Computed values

DFT-PBEsol predicts that the defect formed when C substituted on the Pt site rearranges in PtSi (platinum monosilicide) (Pnma) (remark: the crystal distorts easily, so it may depend on the cell; a host atom left its site as it relaxed) has a relaxation volume V_rel calculated with a supercell of 192 lattice sites of -2.2 Å^3, a d_min(defect–Si) of 1.85 Å, an off-site displacement of C from its initial lattice site of 0.97 Å and a Bader charge on the C point-defect atom of -2.41 e.
DFT-r2SCAN gives the Se_P–Mg_In pair in InP (indium monophosphide) (charge-state-specific ground-state geometry) a relaxation volume in charge state 0 of 3.5 Å^3, a rate of change of formation energy with (001) in-plane biaxial tensile strain at charge 0 of -13 meV/%, a dE_f/dε for uniaxial stress ∥ [110] (ε > 0 in tension, q = 0, min. over orientations) of -9 meV/% and a dE_f/dε for uniaxial stress ∥ [110] (ε > 0 in tension, q = 0, max. over orientations) of -5 meV/%.
DFT-r2SCAN gives the Cuᵢ–Zr_Hf pair in monoclinic hafnium(IV) oxide (charge-state-specific ground-state geometry) (remark: not checked against measurements) a V_rel (q = +2, E_F = VBM) of 7.6 Å^3 and a defect relaxation volume in charge state +2 at E_F = E_CBM of 9.3 Å^3.
DD-r2SCAN predicts that the P_N–Li_Ga pair in GaN (gallium mononitride) (charge-state-specific ground-state geometry) (remark: not checked against measurements) has a V_rel (q = -2, E_F = VBM) of 13.7 Å^3, a defect relaxation volume in charge state -2 at E_F = E_CBM of 1.7 Å^3, a change in formation energy per unit tensile biaxial strain in the (001) plane for charge state -2 with the Fermi level at the valence band maximum of -238 meV/% and a slope of defect formation energy vs. tensile strain, uniaxial stress along [100], charge -2, Fermi level at the valence band edge of -80 meV/%.
DFT-r2SCAN gives Mg on C's site next to Si on C's site in C (Fd-3m) (in its lowest form at each charge) a relaxation volume in charge state 0 of 15.5 Å^3, a rate of change of formation energy with (001) in-plane biaxial tensile strain at charge 0 of -779 meV/%, a dE_f/dε for uniaxial stress ∥ [110] (ε > 0 in tension, q = 0, min. over orientations) of -549 meV/% and a dE_f/dε for uniaxial stress ∥ [110] (ε > 0 in tension, q = 0, max. over orientations) of -219 meV/%.
DD-r2SCAN predicts that La on Zr's site next to Ta on Zr's site in monoclinic ZrO2 (P21/c) (in its lowest form at each charge) (remark: not checked against measurements) has a relaxation volume in charge state 0 of 8.7 Å^3, a rate of change of formation energy with (001) in-plane biaxial tensile strain at charge 0 of -164 meV/% and a strain coefficient of the formation energy for uniaxial stress along [100], tension positive, charge state q = 0 of -51 meV/%.
DFT-r2SCAN gives Cl on Te's site next to a vacancy of Cd in zinc-blende CdTe (F-43m) (in its lowest form at each charge) (remark: not checked against measurements) a V_rel (q = -1, E_F = VBM) of -31.6 Å^3, a defect relaxation volume in charge state -1 at E_F = E_CBM of -44.4 Å^3, a change in formation energy per unit tensile biaxial strain in the (001) plane for charge state -1 with the Fermi level at the valence band maximum of 52 meV/%, a minimum ∂E_form/∂ε over orientations, uniaxial tension along [110] with lateral relaxation, charge state -1, Fermi level at E_v of 19 meV/% and a max. dE_f/dε over orientations (uniaxial stress ∥ [110], tensile ε > 0, q = -1, E_F = E_VBM) of 34 meV/%.
DD-r2SCAN predicts that C on Al's site next to a vacancy of Al in alpha-Al2O3 (R-3c) (in its lowest form at each charge) (remark: not checked against measurements) has a V_rel (q = -1, E_F = VBM) of 5.2 Å^3 and a defect relaxation volume in charge state -1 at E_F = E_CBM of -2.9 Å^3.
DD-r2SCAN predicts that the point defect Ge_Zn in ZnTe (zinc telluride) (charge-state-specific ground-state geometry) (remark: not checked against measurements) has a relaxation volume in charge state 0 of 17.4 Å^3, a rate of change of formation energy with (001) in-plane biaxial tensile strain at charge 0 of -51 meV/% and a strain coefficient of the formation energy for uniaxial stress along [110], tension positive, charge state q = 0 of -25 meV/%.
DFT-r2SCAN predicts that the Ca_Ga–C_O pair in beta-gallium sesquioxide (C2/m) (charge-state-specific ground-state geometry) (remark: not checked against measurements) has a relaxation volume in charge state 0 of 13.8 Å^3.
DFT-r2SCAN predicts that Ag on Zn's site next to Ga on Zn's site in wurtzite ZnO (P63mc) (in its lowest form at each charge) (remark: not checked against measurements) has a relaxation volume in charge state 0 of 7.0 Å^3, a rate of change of formation energy with (001) in-plane biaxial tensile strain at charge 0 of -68 meV/%, a dE_f/dε for uniaxial stress ∥ [100] (ε > 0 in tension, q = 0, min. over orientations) of -24 meV/% and a dE_f/dε for uniaxial stress ∥ [100] (ε > 0 in tension, q = 0, max. over orientations) of -14 meV/%.
DFT-r2SCAN gives the V_Al–Zn_Al pair in AlN (aluminium nitride) (charge-state-specific ground-state geometry) (remark: the spin is unsure; not checked against measurements) a V_rel (q = -1, E_F = VBM) of 7.3 Å^3, a defect relaxation volume in charge state -1 at E_F = E_CBM of 0.5 Å^3, a change in formation energy per unit tensile biaxial strain in the (001) plane for charge state -1 with the Fermi level at the valence band maximum of -248 meV/%, a minimum ∂E_form/∂ε over orientations, uniaxial tension along [100] with lateral relaxation, charge state -1, Fermi level at E_v of -91 meV/% and a max. dE_f/dε over orientations (uniaxial stress ∥ [100], tensile ε > 0, q = -1, E_F = E_VBM) of -87 meV/%.
DFT-HSE06 predicts that the Ge_La–F_O pair in hexagonal lanthanum sesquioxide (charge-state-specific ground-state geometry) (remark: not checked against measurements) has a V_rel (q = +2, E_F = VBM) of 2.2 Å^3, a defect relaxation volume in charge state +2 at E_F = E_CBM of 3.9 Å^3, a change in formation energy per unit tensile biaxial strain in the (001) plane for charge state +2 with the Fermi level at the valence band maximum of 193 meV/%, a minimum ∂E_form/∂ε over orientations, uniaxial tension along [100] with lateral relaxation, charge state +2, Fermi level at E_v of -1 meV/% and a max. dE_f/dε over orientations (uniaxial stress ∥ [100], tensile ε > 0, q = +2, E_F = E_VBM) of 50 meV/%.
DFT-HSE06 predicts that the Oᵢ–Ga_In pair in bixbyite diindium trioxide (charge-state-specific ground-state geometry) (remark: not checked against measurements) has a relaxation volume in charge state 0 of -0.2 Å^3, a lowest (most negative or least positive) strain derivative of the formation energy among defect orientations, (001) biaxial tension, q = 0 of -16 meV/%, a maximum dE_f/dε over defect orientations for biaxial tensile strain in the (001) plane, charge state 0 of 32 meV/%, a dE_f/dε for uniaxial stress ∥ [110] (ε > 0 in tension, q = 0, min. over orientations) of -38 meV/% and a dE_f/dε for uniaxial stress ∥ [110] (ε > 0 in tension, q = 0, max. over orientations) of 29 meV/%.
DFT-HSE06 gives the V_Al–O_As pair in AlAs (aluminium arsenide) (charge-state-specific ground-state geometry) (remark: not checked against measurements) a V_rel (q = -1, E_F = VBM) of -32.8 Å^3, a defect relaxation volume in charge state -1 at E_F = E_CBM of -29.4 Å^3, a lowest (most negative or least positive) strain derivative of the formation energy among defect orientations, (001) biaxial tension, charge state -1, Fermi level at the valence band maximum of 131 meV/%, a biaxial strain coefficient of the defect formation energy ((001) plane, tensile positive), highest value over all orientations, charge state -1, Fermi energy at the valence-band edge of 178 meV/%, a minimum ∂E_form/∂ε over orientations, uniaxial tension along [110] with lateral relaxation, charge state -1, Fermi level at E_v of 34 meV/% and a max. dE_f/dε over orientations (uniaxial stress ∥ [110], tensile ε > 0, q = -1, E_F = E_VBM) of 140 meV/%.
DD-r2SCAN predicts that the Hᵢ–V_Si pair in 4H-carborundum (charge-state-specific ground-state geometry) (remark: not checked against measurements) has a V_rel (q = -2, E_F = VBM) of 4.1 Å^3, a defect relaxation volume in charge state -2 at E_F = E_CBM of 3.1 Å^3, a change in formation energy per unit tensile biaxial strain in the (001) plane for charge state -2 with the Fermi level at the valence band maximum of -26 meV/%, a minimum ∂E_form/∂ε over orientations, uniaxial tension along [100] with lateral relaxation, charge state -2, Fermi level at E_v of -26 meV/% and a max. dE_f/dε over orientations (uniaxial stress ∥ [100], tensile ε > 0, q = -2, E_F = E_VBM) of 5 meV/%.